DFT results

Crystal  Symmetry  System  Theory  Remark  Result
trigonal Mg2In2Se5  P-3m1  wavelength: 670, thickness: 2000, diameter: 20, bias: 3, gap: HSE06, bands: semilocal, shift: 0.52  a photodiode's simulation (drift-diffusion from r²SCAN+rVV10 and HSE06, with an input set by hand)  with an input set by hand  PD bandwidth 0.82 GHz; QE (λ = 670 nm) 25 %; η × f_3dB 0.21 GHz; saturation photocurrent per unit area 144.3 A/cm²
rhombohedral Na2Pb(BO3)2  R-3  -  a photodiode's simulation (drift-diffusion, with HSE06's gap and AMSET on r²SCAN's bands)  -  PD bandwidth 3.741 GHz; η × f_3dB 3.74 GHz; saturation photocurrent per unit area 323.3 A/cm²; QE (λ = 213 nm) 100 %
Bi2MgSe4  R-3m  -  a photodiode's simulation (drift-diffusion, with HSE06's gap and carriers and r²SCAN+rVV10's spectrum)  -  PD bandwidth 7.65 GHz; η × f_3dB 7.64 GHz; saturation photocurrent per unit area 1472.7 A/cm²; QE (λ = 850 nm) 100 %
triclinic PdTeI2  P-1  -  a photodiode's simulation (drift-diffusion, with HSE06's gap and carriers and r²SCAN+rVV10's spectrum)  -  PD bandwidth 7.98 GHz; η × f_3dB 7.98 GHz; saturation photocurrent per unit area 2754.6 A/cm²
rhombohedral Al4C3  R-3m  -  a photodiode's simulation (drift-diffusion, with HSE06's gap and AMSET on r²SCAN's bands)  for evenly absorbed light, since the calculation absorbs none  PD bandwidth 2.23 GHz; saturation photocurrent per unit area 560.6 A/cm²
chalcopyrite silver aluminum diselenide  I-42d  -  a photodiode's simulation (drift-diffusion, with HSE06's gap and AMSET on r²SCAN's bands)  -  PD bandwidth 10.97 GHz; η × f_3dB 10.97 GHz; saturation photocurrent per unit area 496.9 A/cm²; QE (λ = 355 nm) 100 %
trigonal silver aluminum disulfide  P3m1  wavelength: 193, thickness: 2000, diameter: 50, bias: 3, gap: HSE06, bands: hse06  a photodiode's simulation (drift-diffusion, with HSE06's gap and carriers and r²SCAN's spectrum)  -  PD bandwidth 2.77 GHz; QE (λ = 193 nm) 100 %; η × f_3dB 2.77 GHz; saturation photocurrent per unit area 331.4 A/cm²
diindium pentatelluride(I)  -  -  a photodiode's simulation (drift-diffusion, with HSE06's gap and AMSET on r²SCAN's bands)  -  PD bandwidth 2.18 GHz; η × f_3dB 2.18 GHz; saturation photocurrent per unit area 412.6 A/cm²; QE (λ = 670 nm) 100 %
orthorhombic silicon monoselenide  Pnma  wavelength: 940, thickness: 600, diameter: 5, bias: 1.2, gap: HSE06, bands: hse06  a photodiode's simulation (drift-diffusion, with HSE06's gap and carriers and r²SCAN+rVV10's spectrum)  -  PD bandwidth 11.25 GHz; QE (λ = 940 nm) 98 %; η × f_3dB 11.02 GHz; saturation photocurrent per unit area 2151.6 A/cm²
rhombohedral Bi2SeS2  R3m  wavelength: 940, thickness: 800, diameter: 10, bias: 2.8, gap: HSE06, bands: hse06  a photodiode's simulation (drift-diffusion, with HSE06's gap and carriers and r²SCAN+rVV10's spectrum)  -  PD bandwidth 22.29 GHz; QE (λ = 940 nm) 88 %; η × f_3dB 19.57 GHz; saturation photocurrent per unit area 17291.4 A/cm²
tetragonal samarium oxychloride  P4/nmm  -  a photodiode's simulation (drift-diffusion, with HSE06's gap and AMSET on r²SCAN's bands)  -  PD bandwidth 0.39 GHz; η × f_3dB 0.00 GHz; saturation photocurrent per unit area 146.0 A/cm²; QE (λ = 193 nm) 1 %
orthorhombic magnesium germanium nitride  Pna2_1  -  a photodiode's simulation (drift-diffusion, with HSE06's gap and AMSET on r²SCAN's bands)  for evenly absorbed light, since the calculation absorbs none  PD bandwidth 5.44 GHz; saturation photocurrent per unit area 748.2 A/cm²
orthorhombic barium nitridoborate  P2_12_12_1  -  a photodiode's simulation (drift-diffusion, with HSE06's gap and AMSET on r²SCAN's bands)  for evenly absorbed light, since the calculation absorbs none  PD bandwidth 0.06 GHz; saturation photocurrent per unit area 18.1 A/cm²
tetragonal ordered Mg0.25Hg0.25Zn0.5S  I-4  wavelength: 355, thickness: 2000, diameter: 50, bias: 3, gap: HSE06, bands: semilocal  a photodiode's simulation (drift-diffusion, with HSE06's gap and AMSET on r²SCAN's bands)  -  PD bandwidth 6.63 GHz; QE (λ = 355 nm) 100 %; η × f_3dB 6.63 GHz; saturation photocurrent per unit area 357.1 A/cm²
orthorhombic caesium lead iodide  Pnma  -  a photodiode's simulation (drift-diffusion, with HSE06's gap and AMSET on r²SCAN's bands)  -  PD bandwidth 0.50 GHz; η × f_3dB 0.50 GHz; saturation photocurrent per unit area 38.4 A/cm²; QE (λ = 355 nm) 100 %
monoclinic Cu3HgI3  C2/m  -  a photodiode's simulation (drift-diffusion, with HSE06's gap and AMSET on r²SCAN's bands)  -  PD bandwidth 2.74 GHz; η × f_3dB 2.74 GHz; saturation photocurrent per unit area 103.3 A/cm²; QE (λ = 355 nm) 100 %